First-principles data

PBEsol on HSE06 geometries predicts that P replacing N adjacent to B replacing Ga in wurtzite GaN (space group P6_3mc) (charge +1, spin 1/2, about Cs symmetry, nucleus: Ga with 3 N at 1.92 to 1.93 Å and 1 P at 2.26 Å, 2.26 Å from the atom with the most spin) (remark: this charge is never the stable one; the isotropic part lacks core polarization) has an A_iso(⁶⁹Ga) of -26.8 MHz and a Ga-69 dipolar hyperfine constant A_dip (A∥ = A_iso + 2A_dip) of 2.32 MHz.
DD-PBE0 on HSE06 geometries gives Al on Ga's site next to Li on Ga's site in β-Ga2O3 (space group C2/m) (charge -1, spin 1/2, on the Ga site with 4 O at a mean 1.84 Å and the Ga site with 6 O at a mean 2.00 Å, about C1 symmetry, nucleus: Ga with 6 O at 1.92 to 2.09 Å, 2.01 Å from the atom with the most spin) (remark: the isotropic part lacks core polarization) an A_iso(⁶⁹Ga) of -67.2 MHz and a Ga-69 dipolar hyperfine constant A_dip (A∥ = A_iso + 2A_dip) of -0.93 MHz.